First-principles data

WC gives InBi (space group P4/nmm) (+2.4% biaxial strain in the (001) plane, other dimensions held) a ⟨vF⟩ of 6.275 10⁵ m/s.
r2SCAN predicts that orthorhombic ZrSc₂N (space group Immm, #71) has a formation enthalpy of -1.0 eV atom⁻¹.
r²SCAN+rVV10 gives trigonal Mn₂TiS₆ (space group P3̄m1, #164) a net spin moment of 0.7 μ_B/atom.
PBEsol predicts that rhombohedral RhV₃Hf₂ (space group R3̄m, #166) (remark: without LO-TO splitting) has a highest-frequency Γ mode without LO–TO splitting of 349 cm-1.